Crystal  Space group  Functional  V/N [Å3/atom]
Sn3SiGe4  Pmm2, no. 25  GFN1-xTB (tight binding)  27.0
ZnHg2SnTe4  P3m1, no. 156  DFT (LDA)  33.8